Calculated properties

Calculations on the etch step (*NH)SiF2(CH3) + HF(g) → *NH2 + SiF3(CH3)(g) (HF breaking the last Si-N back bond) on low-cristobalite SiO$_2$(101) carrying 4.9 single silanol (≡Si–OH) sites per nm² (1.63 nm² cell) with HSE06-D3(BJ)//r²SCAN+rVV10 with a ωB97M-V cluster correction (remark: r2SCAN+rVV10 missed its lab check on barriers) yield an activation barrier relative to the adsorbed reactants of 0.48 eV, an E$_{TS}$ (relative to separated reactants) of 0.05 eV, a ΔE‡_rev (adsorbed products → TS) of 1.03 eV and an effective activation energy E$_a$,eff (largest rise from any state to any subsequent state, desorption included) of 0.51 eV.

With rev-vdW-DF2//r²SCAN+rVV10, we obtain for the etch step (*Ge)Ge(OH)3 + H2O(g) + NH3(g) → *GeH + Ge(OH)4(g) + NH3(g) (H2O breaking the last Ge-Ge back bond, with NH3 as the proton's relay; once the site has reacted with 2 H2O) on germanium (100) surface in the 2×1 reconstruction with one hydrogen atom at each end of every dimer (1.28 nm² cell) (remark: r2SCAN+rVV10 missed its lab check on barriers) an activation barrier relative to the adsorbed reactants of 1.02 eV, an E$_{TS}$ (relative to separated reactants) of -0.02 eV and an effective activation energy E$_a$,eff (largest rise from any state to any subsequent state, desorption included) of 1.41 eV.

With RPBE//r²SCAN+rVV10, we obtain for the reaction N-H* + HfCl4 → N-HfCl3* + HCl (first ligand exchange) on β-Si$_3$N$_4$(0001), surface coverage 6.0 NH$_2$ nm⁻² and 6.0 NH nm⁻² (1.50 nm² cell) (remark: r2SCAN+rVV10 missed its lab check on barriers; a higher saddle may lie on the way; a lower path may exist) an E$_a$, largest rise from a local minimum to a saddle point of 1.26 eV.

Calculations on the etch step (*Si)2(*SiCl)SiCl + HCl(g) → (*Si)2SiCl2 + *SiHCl (HCl breaking the Si-Si dimer bond; doped with As; As in place of a subsurface Si, two bonds from the site) on silicon (100) surface in the 2×1 reconstruction with one chlorine atom at each end of every dimer (1.18 nm² cell) with rev-vdW-DF2//r²SCAN+rVV10 (remark: r2SCAN+rVV10 missed its lab check on barriers; a lower path may exist; a state is metallic, and so sensitive to the k-mesh; for very heavy doping, and the dopant's effect is uncertain by about 0.1 eV) yield an activation barrier relative to the adsorbed reactants of 1.56 eV, an E$_{TS}$ (relative to separated reactants) of 1.41 eV, a reverse activation barrier of 1.42 eV and an overall E$_a$ (max. rise from any state to a later state) of 1.56 eV.

Calculations on the ligand transfer F* + CH3COOH → CH3COO* + HF, which hands CH3COO to a top Zn atom (originally bonded to 4 F and 1 O) on fluorinated wurtzite ZnO(10-10), with 11.9 F per nm² (1.34 nm² cell) with r²SCAN+rVV10 (remark: this method missed its lab check on barriers; a lower path may exist; the surface is metastable, as it has a lower form) yield an activation barrier relative to the adsorbed state of 0.58 eV, an E$_{TS}$ relative to the separated reactants of -0.78 eV, a barrier for the reverse step, starting from the adsorbed products of 0.12 eV and an E$_a$,overall (largest rise from any state to a later one, incl. desorption) of 1.04 eV.